crystal & symmetry & system & method & remark & result \\
\hline
Al & Fm-3m & jump of one solute Mg atom into a neighboring Al vacancy, 2.83 Å jump with fractional vector 0, 0.5, 0.5 & DFT-r2SCAN & not checked against measurements & energy barrier 0.57 eV \\
CuAl & C2/m & jump of one host Al atom into a neighboring Al vacancy, 2.88 Å jump with fractional vector -0.12, 0, -0.5, from the 2d Al site to the 4i Al site whose nearest neighbor is Cu at 2.50 Å, cell with β = 125° & DFT-r2SCAN & not checked against measurements & energy barrier 0.14 eV; energy barrier of the reverse jump 0.78 eV \\
Ag & Fm-3m & Al solute–vacancy exchange jump into a neighboring Ag site, jump vector (0, 0.5, 0.5) in fractional coordinates, jump length 2.9 Å & DFT-r2SCAN & not checked against measurements & energy barrier 0.46 eV \\
Au & Fm-3m & jump of one host Au atom into a neighboring Au vacancy, 2.92 Å jump with fractional vector 0, 0.5, 0.5 & DFT-r2SCAN & not checked against measurements & energy barrier 0.52 eV \\
Cu & Fm-3m & Cr solute–vacancy exchange jump into a neighboring Cu site, jump vector (0, 0.5, 0.5) in fractional coordinates, jump length 2.53 Å & RPBE & not checked against measurements & energy barrier 0.56 eV \\
Ru & P63/mmc & Ta solute–vacancy exchange jump into a neighboring Ru site, jump vector (1, 1, 0) in fractional coordinates, jump length 2.7 Å & RPBE & not checked against measurements & energy barrier 1.50 eV \\
CaSi2 & R-3m & jump of one host Si atom into a neighboring Si vacancy, 2.43 Å jump with fractional vector -0.33, 0.33, -0.03, from the 6c Si site whose nearest neighbor is Si at 2.43 Å to an equivalent one & DFT-r2SCAN & not checked against measurements & energy barrier 0.71 eV \\